| Compound | Symmetry | Method | Energy separation ΔE to the next valence band [eV] |
|---|---|---|---|
| TlAgTeF6 | P3 | r²SCAN | 0.03 |